{"compound": "chalcopyrite silver gallium telluride", "system": "Ag-site Na, 1 in every 8 substituted", "method": "r²SCAN", "a-axis lattice constant [Å]": 6.424, "c-axis lattice parameter [Å]": 12.06, "average distance from the dopant site to its 4 nearest neighbors [Å]": 2.928, "relative variation of the volume per atom [%]": 1.334}
{"compound": "Ag2CdGeS4", "space_group": "Pna2_1", "system": "Cd-site Au, 1 in every 4 substituted", "method": "r²SCAN", "a-axis lattice constant [Å]": 13.90, "length of lattice vector b [Å]": 7.972, "c-axis lattice parameter [Å]": 6.570, "average distance from the dopant site to its 4 nearest neighbors [Å]": 2.574, "relative variation of the volume per atom [%]": -1.320}
{"compound": "Bi3Sb3Se2Te7", "space_group": "P3m1", "system": "Te-site S (site 7 of 7), 1 in every 21 substituted", "method": "r²SCAN+D3(BJ)", "a-axis lattice constant [Å]": 4.270, "c-axis lattice parameter [Å]": 30.65, "average distance from the dopant site to its 6 nearest neighbors [Å]": 3.089, "relative variation of the volume per atom [%]": -0.778}
{"compound": "platinum palladium antimonide Pt4Pd3Sb", "space_group": "C2/m", "system": "Sb-site Pb, 1 in every 4 substituted", "method": "r²SCAN", "a-axis lattice constant [Å]": 5.661, "length of lattice vector b [Å]": 5.661, "c-axis lattice parameter [Å]": 8.372, "average distance from the dopant site to its 12 nearest neighbors [Å]": 2.849, "relative variation of the volume per atom [%]": 0.498}
{"compound": "potassium tin iodide KSn2I5", "space_group": "Fmmm", "method": "r²SCAN", "remark": "doubtful: the cell's symmetry or starting geometry may have kept it from a lower structure", "a-axis lattice constant [Å]": 12.73, "length of lattice vector b [Å]": 12.74}
{"compound": "La2Au4AgGa3", "space_group": "C222", "system": "Sn substituting for Ga (4-fold site), 1 in 9", "method": "r²SCAN", "a-axis lattice constant [Å]": 6.385, "length of lattice vector b [Å]": 6.420, "c-axis lattice parameter [Å]": 10.53, "average distance from the dopant site to its 4 nearest neighbors [Å]": 2.836, "relative variation of the volume per atom [%]": 1.129}
{"compound": "tantalum rhodium antimonide Ta6RhSb", "space_group": "P-4m2", "method": "r²SCAN", "a-axis lattice constant [Å]": 5.206, "c-axis lattice parameter [Å]": 10.43, "volumetric mass density [g/cm³]": 15.39, "mean nearest-neighbour (NN) spacing [Å]": 2.647, "average distance between Rh and its 12 nearest neighbours [Å]": 2.891}
{"compound": "lead tin sulfide PbSnS2", "space_group": "P-1", "system": "Sn-site Au, 1 in every 8 substituted", "method": "r²SCAN", "remark": "doubtful: the cells may differ in a second way, such as a distortion that only some of them made, so their differences needn't come from the stated change", "a-axis lattice constant [Å]": 4.239, "length of lattice vector b [Å]": 7.425, "c-axis lattice parameter [Å]": 7.059, "average distance from the dopant site to its 6 nearest neighbors [Å]": 3.005, "relative variation of the volume per atom [%]": 2.256}
{"compound": "sodium hexachloromolybdate(III)", "space_group": "P-31c", "system": "Mo-site Nb, 1 in every 4 substituted", "method": "r²SCAN", "a-axis lattice constant [Å]": 6.855, "c-axis lattice parameter [Å]": 12.30, "average distance from the dopant site to its 6 nearest neighbors [Å]": 2.503, "relative variation of the volume per atom [%]": 0.320}
{"compound": "magnesium nickel antimonide MgNi2Sb", "space_group": "Fm-3m", "system": "Ni-site Mn, 1 in every 16 substituted", "method": "r²SCAN", "a-axis lattice constant [Å]": 6.139, "average distance from the dopant site to its 8 nearest neighbors [Å]": 2.721, "relative variation of the volume per atom [%]": 1.329}
{"compound": "Tl4Br3At", "space_group": "Cmmm", "system": "Tl-site Hg (next to 2 At and 4 Br), 1 in every 16 substituted", "method": "r²SCAN", "a-axis lattice constant [Å]": 9.524, "length of lattice vector b [Å]": 13.64, "c-axis lattice parameter [Å]": 4.811, "average distance from the dopant site to its 6 nearest neighbors [Å]": 3.332, "relative variation of the volume per atom [%]": -1.142}
{"compound": "radium bismuth oxide RaBi2O6", "space_group": "C2/m", "method": "r²SCAN", "a-axis lattice constant [Å]": 5.641, "length of lattice vector b [Å]": 9.762, "c-axis lattice parameter [Å]": 5.965, "volumetric mass density [g/cm³]": 7.482, "mean nearest-neighbour (NN) spacing [Å]": 2.199, "average distance between Bi and its 6 nearest neighbours [Å]": 2.123}